Calculated properties

Within Boltzmann equation in PET-MAD, on a structure that the potential relaxed and DFT didn't, tetragonal zinc germanium diarsenide (space group P-4m2) (temperature: 300) is found to have a κC/(κP + κC) at 300 K (phonon BTE, ML potential) of 0.22 %, a relative contribution of four-phonon processes to the scattering of heat-carrying modes at 300 K, from the Boltzmann transport equation with a machine-learned potential of 9.7 %, a κ-weighted median phonon MFP (MLIP, BTE, 300 K) of 156.4 nm, a lattice thermal conductivity along the a axis at 300 K from the Boltzmann transport equation with a machine learning interatomic potential of 28.26 W m-1 K-1, a κ_lat along the b axis at 300 K from the phonon Boltzmann equation with a machine-learned potential of 28.26 W m-1 K-1 and a lattice contribution to the c-axis thermal conductivity at 300 K from Boltzmann transport theory with a machine learning potential (MLP) of 24.08 W m-1 K-1. Measurements on ZnGeAs2 (I-42d) find a thermal conductivity of 0.11 W/(cm K) (300 K). Measurements on ZnGeAs2 (chalcopyrite, I-42d) find a thermal conductivity of 0.114 W/(cm K). rhombohedral Ag3Cu3Cd3Sb4S12 (space group R3) (temperature: 300) was studied in Boltzmann equation in PET-MAD, on a structure that the potential relaxed and DFT didn't, where its κC/(κP + κC) at 300 K (phonon BTE, ML potential) equals 37.11 %, its relative contribution of four-phonon processes to the scattering of heat-carrying modes at 300 K, from the Boltzmann transport equation with a machine-learned potential equals 22.8 %, its κ-weighted median phonon MFP (MLIP, BTE, 300 K) equals 17.2 nm, its lattice thermal conductivity along the a axis at 300 K from the Boltzmann transport equation with a machine learning interatomic potential equals 0.48 W m-1 K-1, its κ_lat along the b axis at 300 K from the phonon Boltzmann equation with a machine-learned potential equals 0.48 W m-1 K-1 and its lattice contribution to the c-axis thermal conductivity at 300 K from Boltzmann transport theory with a machine learning potential (MLP) equals 0.52 W m-1 K-1. CsInSeBr2O3 (space group P-1) (temperature: 300) was studied in Boltzmann equation in PET-MAD, on a structure that the potential relaxed and DFT didn't, where its κC/(κP + κC) at 300 K (phonon BTE, ML potential) equals 31.54 %, its relative contribution of four-phonon processes to the scattering of heat-carrying modes at 300 K, from the Boltzmann transport equation with a machine-learned potential equals 17.7 %, its κ-weighted median phonon MFP (MLIP, BTE, 300 K) equals 6.5 nm, its lattice thermal conductivity along the a axis at 300 K from the Boltzmann transport equation with a machine learning interatomic potential equals 0.33 W m-1 K-1, its κ_lat along the b axis at 300 K from the phonon Boltzmann equation with a machine-learned potential equals 0.66 W m-1 K-1 and its lattice contribution to the c-axis thermal conductivity at 300 K from Boltzmann transport theory with a machine learning potential (MLP) equals 0.33 W m-1 K-1. Within Boltzmann equation in PET-OMat, on a structure that the potential relaxed and DFT didn't, monoclinic gadolinium orthoborate (space group C2/c) (temperature: 300) is found to have a κC/(κP + κC) at 300 K (phonon BTE, ML potential) of 7.24 %, a relative contribution of four-phonon processes to the scattering of heat-carrying modes at 300 K, from the Boltzmann transport equation with a machine-learned potential of 5.6 %, a κ-weighted median phonon MFP (MLIP, BTE, 300 K) of 51.9 nm, a lattice thermal conductivity along the a axis at 300 K from the Boltzmann transport equation with a machine learning interatomic potential of 4.80 W m-1 K-1, a κ_lat along the b axis at 300 K from the phonon Boltzmann equation with a machine-learned potential of 4.49 W m-1 K-1 and a lattice contribution to the c-axis thermal conductivity at 300 K from Boltzmann transport theory with a machine learning potential (MLP) of 5.34 W m-1 K-1. orthorhombic BaSc2Te4 (space group Pnma) (temperature: 300) was studied in Boltzmann equation in PET-MAD, on a structure that the potential relaxed and DFT didn't, where its κC/(κP + κC) at 300 K (phonon BTE, ML potential) equals 10.55 %, its relative contribution of four-phonon processes to the scattering of heat-carrying modes at 300 K, from the Boltzmann transport equation with a machine-learned potential equals 7.7 %, its κ-weighted median phonon MFP (MLIP, BTE, 300 K) equals 21.5 nm, its lattice thermal conductivity along the a axis at 300 K from the Boltzmann transport equation with a machine learning interatomic potential equals 1.53 W m-1 K-1, its κ_lat along the b axis at 300 K from the phonon Boltzmann equation with a machine-learned potential equals 3.11 W m-1 K-1 and its lattice contribution to the c-axis thermal conductivity at 300 K from Boltzmann transport theory with a machine learning potential (MLP) equals 1.66 W m-1 K-1. Within Boltzmann equation in PET-MAD, on a structure that the potential relaxed and DFT didn't, trigonal KTa2Co2BiSb2 (space group P3m1) (temperature: 300) is found to have a κC/(κP + κC) at 300 K (phonon BTE, ML potential) of 2.00 %, a relative contribution of four-phonon processes to the scattering of heat-carrying modes at 300 K, from the Boltzmann transport equation with a machine-learned potential of 9.0 %, a κ-weighted median phonon MFP (MLIP, BTE, 300 K) of 22.5 nm, a lattice thermal conductivity along the a axis at 300 K from the Boltzmann transport equation with a machine learning interatomic potential of 5.48 W m-1 K-1, a κ_lat along the b axis at 300 K from the phonon Boltzmann equation with a machine-learned potential of 5.48 W m-1 K-1 and a lattice contribution to the c-axis thermal conductivity at 300 K from Boltzmann transport theory with a machine learning potential (MLP) of 1.18 W m-1 K-1. Co3Ac5NbO13 (space group P21) (temperature: 300) was studied in Boltzmann equation in PET-OMat, on a structure that the potential relaxed and DFT didn't, where its κC/(κP + κC) at 300 K (phonon BTE, ML potential) equals 62.42 %, its relative contribution of four-phonon processes to the scattering of heat-carrying modes at 300 K, from the Boltzmann transport equation with a machine-learned potential equals 9.5 %, its κ-weighted median phonon MFP (MLIP, BTE, 300 K) equals 4.2 nm, its lattice thermal conductivity along the a axis at 300 K from the Boltzmann transport equation with a machine learning interatomic potential equals 1.11 W m-1 K-1, its κ_lat along the b axis at 300 K from the phonon Boltzmann equation with a machine-learned potential equals 1.05 W m-1 K-1 and its lattice contribution to the c-axis thermal conductivity at 300 K from Boltzmann transport theory with a machine learning potential (MLP) equals 0.95 W m-1 K-1. Within Boltzmann equation in PET-MAD, on a structure that the potential relaxed and DFT didn't, trigonal CaTi3W2Fe3Co2As6 (space group P3m1) (temperature: 300) is found to have a κC/(κP + κC) at 300 K (phonon BTE, ML potential) of 2.53 %, a relative contribution of four-phonon processes to the scattering of heat-carrying modes at 300 K, from the Boltzmann transport equation with a machine-learned potential of 2.9 %, a κ-weighted median phonon MFP (MLIP, BTE, 300 K) of 31.0 nm, a lattice thermal conductivity along the a axis at 300 K from the Boltzmann transport equation with a machine learning interatomic potential of 10.39 W m-1 K-1, a κ_lat along the b axis at 300 K from the phonon Boltzmann equation with a machine-learned potential of 10.39 W m-1 K-1 and a lattice contribution to the c-axis thermal conductivity at 300 K from Boltzmann transport theory with a machine learning potential (MLP) of 3.42 W m-1 K-1. cubic magnesium telluride (space group F-43m) (temperature: 300) was studied in Boltzmann equation in PET-MAD, on a structure that the potential relaxed and DFT didn't, where its κC/(κP + κC) at 300 K (phonon BTE, ML potential) equals 1.06 %, its relative contribution of four-phonon processes to the scattering of heat-carrying modes at 300 K, from the Boltzmann transport equation with a machine-learned potential equals 19.8 %, its κ-weighted median phonon MFP (MLIP, BTE, 300 K) equals 153.3 nm, its lattice thermal conductivity along the a axis at 300 K from the Boltzmann transport equation with a machine learning interatomic potential equals 17.02 W m-1 K-1, its κ_lat along the b axis at 300 K from the phonon Boltzmann equation with a machine-learned potential equals 17.02 W m-1 K-1 and its lattice contribution to the c-axis thermal conductivity at 300 K from Boltzmann transport theory with a machine learning potential (MLP) equals 17.02 W m-1 K-1. orthorhombic nickel(II) tellurite (space group Pnma) (temperature: 300) was studied in Boltzmann equation in PET-OMat, on a structure that the potential relaxed and DFT didn't, where its κC/(κP + κC) at 300 K (phonon BTE, ML potential) equals 10.18 %, its relative contribution of four-phonon processes to the scattering of heat-carrying modes at 300 K, from the Boltzmann transport equation with a machine-learned potential equals 6.1 %, its κ-weighted median phonon MFP (MLIP, BTE, 300 K) equals 20.6 nm, its lattice thermal conductivity along the a axis at 300 K from the Boltzmann transport equation with a machine learning interatomic potential equals 3.39 W m-1 K-1, its κ_lat along the b axis at 300 K from the phonon Boltzmann equation with a machine-learned potential equals 3.85 W m-1 K-1 and its lattice contribution to the c-axis thermal conductivity at 300 K from Boltzmann transport theory with a machine learning potential (MLP) equals 3.67 W m-1 K-1. monoclinic AgMnO2 (space group C2/m) (temperature: 300, grain: 50) was studied in Boltzmann equation in PET-OMat, on a structure that the potential relaxed and DFT didn't, where its κC/(κP + κC) at 300 K (phonon BTE, ML potential) equals 0.58 %, its relative contribution of four-phonon processes to the scattering of heat-carrying modes at 300 K, from the Boltzmann transport equation with a machine-learned potential equals 11.5 %, its κ-weighted median phonon MFP (MLIP, BTE, 300 K) equals 53.4 nm, its lattice thermal conductivity along the a axis at 300 K from the Boltzmann transport equation with a machine learning interatomic potential equals 9.02 W m-1 K-1, its κ_lat along the b axis at 300 K from the phonon Boltzmann equation with a machine-learned potential equals 29.01 W m-1 K-1 and its lattice contribution to the c-axis thermal conductivity at 300 K from Boltzmann transport theory with a machine learning potential (MLP) equals 23.81 W m-1 K-1. trigonal YRhTeO6 (space group P312) (temperature: 300) was studied in Boltzmann equation in PET-MAD, on a structure that the potential relaxed and DFT didn't, where its κC/(κP + κC) at 300 K (phonon BTE, ML potential) equals 1.42 %, its relative contribution of four-phonon processes to the scattering of heat-carrying modes at 300 K, from the Boltzmann transport equation with a machine-learned potential equals 3.1 %, its κ-weighted median phonon MFP (MLIP, BTE, 300 K) equals 47.4 nm, its lattice thermal conductivity along the a axis at 300 K from the Boltzmann transport equation with a machine learning interatomic potential equals 14.35 W m-1 K-1, its κ_lat along the b axis at 300 K from the phonon Boltzmann equation with a machine-learned potential equals 14.35 W m-1 K-1 and its lattice contribution to the c-axis thermal conductivity at 300 K from Boltzmann transport theory with a machine learning potential (MLP) equals 9.16 W m-1 K-1. orthorhombic BiMnHfO5 (space group Pbam) (temperature: 300) was studied in Boltzmann equation in PET-OMat, on a structure that the potential relaxed and DFT didn't, where its κC/(κP + κC) at 300 K (phonon BTE, ML potential) equals 44.50 %, its relative contribution of four-phonon processes to the scattering of heat-carrying modes at 300 K, from the Boltzmann transport equation with a machine-learned potential equals 15.5 %, its κ-weighted median phonon MFP (MLIP, BTE, 300 K) equals 1.6 nm, its lattice thermal conductivity along the a axis at 300 K from the Boltzmann transport equation with a machine learning interatomic potential equals 1.10 W m-1 K-1, its κ_lat along the b axis at 300 K from the phonon Boltzmann equation with a machine-learned potential equals 1.35 W m-1 K-1 and its lattice contribution to the c-axis thermal conductivity at 300 K from Boltzmann transport theory with a machine learning potential (MLP) equals 1.36 W m-1 K-1. tetragonal Li2Zn2Al2AsP3 (space group P-4m2) (temperature: 300) was studied in Boltzmann equation in PET-MAD, on a structure that the potential relaxed and DFT didn't, where its κC/(κP + κC) at 300 K (phonon BTE, ML potential) equals 1.86 %, its relative contribution of four-phonon processes to the scattering of heat-carrying modes at 300 K, from the Boltzmann transport equation with a machine-learned potential equals 6.6 %, its κ-weighted median phonon MFP (MLIP, BTE, 300 K) equals 72.2 nm, its lattice thermal conductivity along the a axis at 300 K from the Boltzmann transport equation with a machine learning interatomic potential equals 10.99 W m-1 K-1, its κ_lat along the b axis at 300 K from the phonon Boltzmann equation with a machine-learned potential equals 10.99 W m-1 K-1 and its lattice contribution to the c-axis thermal conductivity at 300 K from Boltzmann transport theory with a machine learning potential (MLP) equals 6.08 W m-1 K-1. Within Boltzmann equation in PET-MAD, on a structure that the potential relaxed and DFT didn't, tetragonal ZnBe2S3 (space group I-4m2) (temperature: 300) is found to have a κC/(κP + κC) at 300 K (phonon BTE, ML potential) of 0.36 %, a relative contribution of four-phonon processes to the scattering of heat-carrying modes at 300 K, from the Boltzmann transport equation with a machine-learned potential of 5.5 %, a κ-weighted median phonon MFP (MLIP, BTE, 300 K) of 234.9 nm, a lattice thermal conductivity along the a axis at 300 K from the Boltzmann transport equation with a machine learning interatomic potential of 38.64 W m-1 K-1, a κ_lat along the b axis at 300 K from the phonon Boltzmann equation with a machine-learned potential of 38.64 W m-1 K-1 and a lattice contribution to the c-axis thermal conductivity at 300 K from Boltzmann transport theory with a machine learning potential (MLP) of 20.48 W m-1 K-1. trigonal KGa4AlSnP6 (space group P3m1) (temperature: 300) was studied in Boltzmann equation in PET-MAD, on a structure that the potential relaxed and DFT didn't, where its κC/(κP + κC) at 300 K (phonon BTE, ML potential) equals 0.87 %, its relative contribution of four-phonon processes to the scattering of heat-carrying modes at 300 K, from the Boltzmann transport equation with a machine-learned potential equals 9.2 %, its κ-weighted median phonon MFP (MLIP, BTE, 300 K) equals 61.4 nm, its lattice thermal conductivity along the a axis at 300 K from the Boltzmann transport equation with a machine learning interatomic potential equals 17.88 W m-1 K-1, its κ_lat along the b axis at 300 K from the phonon Boltzmann equation with a machine-learned potential equals 17.88 W m-1 K-1 and its lattice contribution to the c-axis thermal conductivity at 300 K from Boltzmann transport theory with a machine learning potential (MLP) equals 3.46 W m-1 K-1. Within Boltzmann equation in PET-MAD, on a structure that the potential relaxed and DFT didn't, orthorhombic RbGaO2 (space group Pbca) (temperature: 300) is found to have a κC/(κP + κC) at 300 K (phonon BTE, ML potential) of 51.31 %, a relative contribution of four-phonon processes to the scattering of heat-carrying modes at 300 K, from the Boltzmann transport equation with a machine-learned potential of 19.3 %, a κ-weighted median phonon MFP (MLIP, BTE, 300 K) of 4.7 nm, a lattice thermal conductivity along the a axis at 300 K from the Boltzmann transport equation with a machine learning interatomic potential of 1.08 W m-1 K-1, a κ_lat along the b axis at 300 K from the phonon Boltzmann equation with a machine-learned potential of 1.07 W m-1 K-1 and a lattice contribution to the c-axis thermal conductivity at 300 K from Boltzmann transport theory with a machine learning potential (MLP) of 1.53 W m-1 K-1. Within Boltzmann equation in PET-MAD, on a structure that the potential relaxed and DFT didn't, monoclinic GaPON2 (space group Cm) (temperature: 300) is found to have a κC/(κP + κC) at 300 K (phonon BTE, ML potential) of 0.18 %, a relative contribution of four-phonon processes to the scattering of heat-carrying modes at 300 K, from the Boltzmann transport equation with a machine-learned potential of 8.0 %, a κ-weighted median phonon MFP (MLIP, BTE, 300 K) of 111.3 nm, a lattice thermal conductivity along the a axis at 300 K from the Boltzmann transport equation with a machine learning interatomic potential of 28.77 W m-1 K-1, a κ_lat along the b axis at 300 K from the phonon Boltzmann equation with a machine-learned potential of 65.83 W m-1 K-1 and a lattice contribution to the c-axis thermal conductivity at 300 K from Boltzmann transport theory with a machine learning potential (MLP) of 32.47 W m-1 K-1. Within Boltzmann equation in PET-MAD, on a structure that the potential relaxed and DFT didn't, tetragonal InGaTe5 (space group P-42c) (temperature: 300) is found to have a κC/(κP + κC) at 300 K (phonon BTE, ML potential) of 5.73 %, a relative contribution of four-phonon processes to the scattering of heat-carrying modes at 300 K, from the Boltzmann transport equation with a machine-learned potential of 10.1 %, a κ-weighted median phonon MFP (MLIP, BTE, 300 K) of 19.9 nm, a lattice thermal conductivity along the a axis at 300 K from the Boltzmann transport equation with a machine learning interatomic potential of 1.04 W m-1 K-1, a κ_lat along the b axis at 300 K from the phonon Boltzmann equation with a machine-learned potential of 1.04 W m-1 K-1 and a lattice contribution to the c-axis thermal conductivity at 300 K from Boltzmann transport theory with a machine learning potential (MLP) of 2.04 W m-1 K-1. tetragonal gadolinium oxytelluride (space group I4/mmm) (temperature: 300) was studied in Boltzmann equation in PET-OMat, on a structure that the potential relaxed and DFT didn't, where its κC/(κP + κC) at 300 K (phonon BTE, ML potential) equals 1.45 %, its relative contribution of four-phonon processes to the scattering of heat-carrying modes at 300 K, from the Boltzmann transport equation with a machine-learned potential equals 11.4 %, its κ-weighted median phonon MFP (MLIP, BTE, 300 K) equals 20.1 nm, its lattice thermal conductivity along the a axis at 300 K from the Boltzmann transport equation with a machine learning interatomic potential equals 11.67 W m-1 K-1, its κ_lat along the b axis at 300 K from the phonon Boltzmann equation with a machine-learned potential equals 11.67 W m-1 K-1 and its lattice contribution to the c-axis thermal conductivity at 300 K from Boltzmann transport theory with a machine learning potential (MLP) equals 3.86 W m-1 K-1. orthorhombic ZrSnO4 (space group Cmmm) (temperature: 300) was studied in Boltzmann equation in PET-MAD, on a structure that the potential relaxed and DFT didn't, where its κC/(κP + κC) at 300 K (phonon BTE, ML potential) equals 1.00 %, its relative contribution of four-phonon processes to the scattering of heat-carrying modes at 300 K, from the Boltzmann transport equation with a machine-learned potential equals 4.0 %, its κ-weighted median phonon MFP (MLIP, BTE, 300 K) equals 53.7 nm, its lattice thermal conductivity along the a axis at 300 K from the Boltzmann transport equation with a machine learning interatomic potential equals 23.14 W m-1 K-1, its κ_lat along the b axis at 300 K from the phonon Boltzmann equation with a machine-learned potential equals 25.28 W m-1 K-1 and its lattice contribution to the c-axis thermal conductivity at 300 K from Boltzmann transport theory with a machine learning potential (MLP) equals 39.86 W m-1 K-1. Within Boltzmann equation in PET-MAD, on a structure that the potential relaxed and DFT didn't, majindeite (Mg2Mo3O8) (temperature: 300) is found to have a κC/(κP + κC) at 300 K (phonon BTE, ML potential) of 2.03 %, a relative contribution of four-phonon processes to the scattering of heat-carrying modes at 300 K, from the Boltzmann transport equation with a machine-learned potential of 3.0 %, a κ-weighted median phonon MFP (MLIP, BTE, 300 K) of 76.5 nm, a lattice thermal conductivity along the a axis at 300 K from the Boltzmann transport equation with a machine learning interatomic potential of 19.99 W m-1 K-1, a κ_lat along the b axis at 300 K from the phonon Boltzmann equation with a machine-learned potential of 19.99 W m-1 K-1 and a lattice contribution to the c-axis thermal conductivity at 300 K from Boltzmann transport theory with a machine learning potential (MLP) of 9.80 W m-1 K-1. Within Boltzmann equation in PET-MAD, on a structure that the potential relaxed and DFT didn't, orthorhombic CsCdZnSnP3 (space group Ama2) (temperature: 300) is found to have a κC/(κP + κC) at 300 K (phonon BTE, ML potential) of 3.08 %, a relative contribution of four-phonon processes to the scattering of heat-carrying modes at 300 K, from the Boltzmann transport equation with a machine-learned potential of 22.2 %, a κ-weighted median phonon MFP (MLIP, BTE, 300 K) of 95.9 nm, a lattice thermal conductivity along the a axis at 300 K from the Boltzmann transport equation with a machine learning interatomic potential of 3.61 W m-1 K-1, a κ_lat along the b axis at 300 K from the phonon Boltzmann equation with a machine-learned potential of 4.34 W m-1 K-1 and a lattice contribution to the c-axis thermal conductivity at 300 K from Boltzmann transport theory with a machine learning potential (MLP) of 4.39 W m-1 K-1. rhombohedral GaAl2Ge4P3 (space group R3m) (temperature: 300) was studied in Boltzmann equation in PET-MAD, on a structure that the potential relaxed and DFT didn't, where its κC/(κP + κC) at 300 K (phonon BTE, ML potential) equals 0.55 %, its relative contribution of four-phonon processes to the scattering of heat-carrying modes at 300 K, from the Boltzmann transport equation with a machine-learned potential equals 8.9 %, its κ-weighted median phonon MFP (MLIP, BTE, 300 K) equals 132.2 nm, its lattice thermal conductivity along the a axis at 300 K from the Boltzmann transport equation with a machine learning interatomic potential equals 34.85 W m-1 K-1, its κ_lat along the b axis at 300 K from the phonon Boltzmann equation with a machine-learned potential equals 34.85 W m-1 K-1 and its lattice contribution to the c-axis thermal conductivity at 300 K from Boltzmann transport theory with a machine learning potential (MLP) equals 16.20 W m-1 K-1.